r²SCAN+rVV10 predicts that the silicon precursor trisilylamine on pristine GaN(10-10) (coverage 1.01 per nm², reacted: split into Si3NH7 (on N) and 2 × H (on Ga), 2 Si-H bonds opened) (remark: not checked against measurements; other products may be lower) has a reactive adsorption energy from the gas (negative if exothermic) of -5.30 eV.
HSE06-D3//r²SCAN+rVV10 predicts that NH2 adsorbed on Ge(110), with one H on each top Ge atom (coverage 0.74 per nm², reacted: NH3 (with H from the surface, unbound)) (remark: not checked against measurements; other products may be lower) has a reactive adsorption energy from the gas (negative if exothermic) of -1.91 eV.
RPBE-D3//r²SCAN+rVV10 predicts that iPrOH adsorbed on bare β-Si3N4(0001) (coverage 0.67 per nm², reacted: split into C3H7O (on Si) and H (on N), 1 O-H bond opened) (remark: not checked against measurements; the surface is metastable, as it has a lower form; other products may be lower) has a reactive adsorption energy from the gas (negative if exothermic) of -3.49 eV.
r²SCAN+rVV10 gives CF3COOH adsorbed on bare monoclinic HfO2(-111) (coverage 0.76 per nm², reacted: split into C2O2F3 (on Hf) and H (on O), 1 O-H bond opened) (remark: not checked against measurements; other products may be lower) a reactive adsorption energy from the gas (negative if exothermic) of -3.11 eV.